Computed values

Formula; System; Method; Remark; Result
In-Ga-Zn oxide (amorphous, 3:1:1 metal atomic ratio); "Zn atom (bonded to 4 O; to 5 O without the defect; 2.43 Å from the defect) at an O vacancy (charge 0; the missing O was bonded to 1 In and 3 Zn; nearest metals In at 1.2 Å, Zn at 2.0 Å, Zn at 2.4 Å, Zn at 2.8 Å and Zn at 3.3 Å)"; r2SCAN; "such values missed their lab check; a learned potential made the glass"; "⁶⁷Zn C_Q 24.5 MHz; quadrupolar asymmetry parameter η_Q 0.47"
InGaZnO₄ (amorphous, low density, 5.24 g/cm³); Zn atom (bonded to 4 O at 1.89 to 2.10 Å), pristine, quenched model 1; HSE06 on r2SCAN geometries; "such values missed their lab check; a learned potential made the glass"; ⁶⁷Zn C_Q -27.1 MHz
indium zinc oxide (amorphous, 1 In per 3 Zn); Zn atom (bonded to 5 O at 1.95 to 2.43 Å), pristine, quenched model 2; HSE06 on r2SCAN geometries; "such values missed their lab check; a learned potential made the glass"; ⁶⁷Zn C_Q 27.5 MHz
In-Ga-Zn oxide (amorphous, 1:3:6 metal atomic ratio); "Zn atom (bonded to 4 O; 2.70 Å from the defect) at an O vacancy holding one H (charge +1; as H on metal; the missing O was bonded to 1 Ga and 3 Zn; nearest metals Ga at 1.7 Å, Zn at 2.1 Å, Zn at 2.4 Å, Zn at 2.8 Å and Zn at 3.3 Å)"; HSE06 on r2SCAN geometries; "such values missed their lab check; a learned potential made the glass"; ⁶⁷Zn C_Q 19.0 MHz